Computed values

compound & system & theory & remark & b(⁹¹Zr) (axial hf coupling, A∥ = a + 2b) [MHz] \\
\hline
monoclinic zirconium oxide & Cl$_{O}$–Hf$_{Zr}$ center, charge 0, spin 1/2, on the O site with 3 Zr at a mean 2.09 Å, about C1 symmetry, nucleus: Zr with 7 O at 2.06 to 2.29 Å, 3.12 Å from the atom with the most spin & r2SCAN on HSE06 geometries & hardly checked against measurements for such a metal; the orbital term is left out, and may be large; the isotropic part lacks core polarization; in a test radical the isotropic part was over 25% off the all-electron value & -6.34 \\